Simulation summary

Na4Np3TaN8 [R-3m]
functional: r2SCAN meta-GGA
magnitude of the spin contribution to the neptunium magnetic moment in the presence of SOC: 1.78 μB
magnitude of the spin contribution to the nitrogen magnetic moment in the presence of SOC: 0.11 μB
net spin magnetic moment including spin–orbit interaction: 5.62 μB per formula unit

monoclinic SrGa2UBr8 [P2/m, no. 10]
functional: r2SCAN+U
magnitude of the spin contribution to the uranium magnetic moment in the presence of SOC: 1.86 μB
net spin magnetic moment including spin–orbit interaction: 1.91 μB per formula unit

triclinic C8H16Cl2O4Pu [P-1, no. 2]
functional: r2SCAN+rVV10
magnitude of the spin contribution to the plutonium magnetic moment in the presence of SOC: 1.49 μB
net spin magnetic moment including spin–orbit interaction: 1.86 μB per formula unit

CoNiPt [Imm2]
functional: r2SCAN meta-GGA
magnitude of the spin contribution to the cobalt magnetic moment in the presence of SOC: 2.11 μB
magnitude of the spin contribution to the nickel magnetic moment in the presence of SOC: 0.80 μB
magnitude of the spin contribution to the platinum magnetic moment in the presence of SOC: 0.37 μB
net spin magnetic moment including spin–orbit interaction: 3.06 μB per formula unit

cubic GaCm3Br3 [Pm-3m, no. 221]
functional: r2SCAN+rVV10
Cm spin moment magnitude (with SOC): 6.66 μB

tetragonal LiCe2AgO2Te2 [P-4m2, no. 115]
functional: r2SCAN meta-GGA
magnitude of the spin contribution to the cerium magnetic moment in the presence of SOC: 0.93 μB
net spin magnetic moment including spin–orbit interaction: 1.98 μB per formula unit

monoclinic WP4O12 [C2/c, no. 15]
functional: r2SCAN+U
magnitude of the spin contribution to the tungsten magnetic moment in the presence of SOC: 0.94 μB

AgNpO2(SeO3) [P-1]
functional: r2SCAN+U
magnitude of the spin contribution to the neptunium magnetic moment in the presence of SOC: 1.51 μB
net spin magnetic moment including spin–orbit interaction: 1.89 μB per formula unit

cubic Mn2TiSb [Fm-3m, no. 225]
functional: r2SCAN meta-GGA
magnitude of the spin contribution to the manganese magnetic moment in the presence of SOC: 3.42 μB
magnitude of the spin contribution to the titanium magnetic moment in the presence of SOC: 1.37 μB
net spin magnetic moment including spin–orbit interaction: 5.07 μB per formula unit

MnCr2TeO8 [Cmmm]
functional: r2SCAN+U
magnitude of the spin contribution to the manganese magnetic moment in the presence of SOC: 2.55 μB
magnitude of the spin contribution to the chromium magnetic moment in the presence of SOC: 2.34 μB

orthorhombic KAuAmSe3 [Cmcm, no. 63]
functional: r2SCAN+rVV10
magnitude of the spin contribution to the gold magnetic moment in the presence of SOC: 0.15 μB
magnitude of the spin contribution to the americium magnetic moment in the presence of SOC: 5.56 μB
magnitude of the spin contribution to the selenium magnetic moment in the presence of SOC: 0.18 μB

monoclinic Sr2AcUS6 [P21/c, no. 14]
functional: r2SCAN+rVV10
magnitude of the spin contribution to the uranium magnetic moment in the presence of SOC: 1.07 μB

monoclinic TlAuUTe3 [P21/m, no. 11]
functional: r2SCAN+rVV10
magnitude of the spin contribution to the uranium magnetic moment in the presence of SOC: 2.05 μB
net spin magnetic moment including spin–orbit interaction: 1.93 μB per formula unit

CrTh2N3 [Immm]
functional: r2SCAN meta-GGA
magnitude of the spin contribution to the chromium magnetic moment in the presence of SOC: 2.21 μB

monoclinic Cs3ScNp2Se6 [C2/m, no. 12]
functional: r2SCAN+rVV10
magnitude of the spin contribution to the neptunium magnetic moment in the presence of SOC: 3.57 μB
net spin magnetic moment including spin–orbit interaction: 7.75 μB per formula unit

monoclinic Na5OsO6 [C2/m, no. 12]
functional: r2SCAN meta-GGA
magnitude of the spin contribution to the osmium magnetic moment in the presence of SOC: 0.37 μB

In2PaCl6 [P21/c]
functional: r2SCAN+rVV10
magnitude of the spin contribution to the protactinium magnetic moment in the presence of SOC: 0.84 μB

cubic K4BaNp3O12 [Im-3m, no. 229]
functional: r2SCAN meta-GGA
magnitude of the spin contribution to the neptunium magnetic moment in the presence of SOC: 0.86 μB

RbPuSnSe3 [P21/m]
functional: r2SCAN+rVV10
magnitude of the spin contribution to the plutonium magnetic moment in the presence of SOC: 4.62 μB
net spin magnetic moment including spin–orbit interaction: 4.85 μB per formula unit

Yb2MnSe4 [Fd-3m]
functional: r2SCAN+rVV10
magnitude of the spin contribution to the ytterbium magnetic moment in the presence of SOC: 0.55 μB
magnitude of the spin contribution to the manganese magnetic moment in the presence of SOC: 4.22 μB
net spin magnetic moment including spin–orbit interaction: 3.93 μB per formula unit

monoclinic Ag3ReI2Cl6 [C2/m, no. 12]
functional: r2SCAN+rVV10
magnitude of the spin contribution to the rhenium magnetic moment in the presence of SOC: 1.41 μB
net spin magnetic moment including spin–orbit interaction: 1.97 μB per formula unit

TaNbSn4 [I4/mcm]
functional: r2SCAN meta-GGA
magnitude of the spin contribution to the tantalum magnetic moment in the presence of SOC: 0.27 μB
net spin magnetic moment including spin–orbit interaction: 0.28 μB per formula unit

monoclinic Sr2PuRuO6 [P21/c, no. 14]
functional: r2SCAN+U
magnitude of the spin contribution to the plutonium magnetic moment in the presence of SOC: 3.31 μB
magnitude of the spin contribution to the ruthenium magnetic moment in the presence of SOC: 1.11 μB
net spin magnetic moment including spin–orbit interaction: 1.86 μB per formula unit

monoclinic Cs2WCl2F4 [C2/m, no. 12]
functional: r2SCAN+U+rVV10
magnitude of the spin contribution to the tungsten magnetic moment in the presence of SOC: 0.87 μB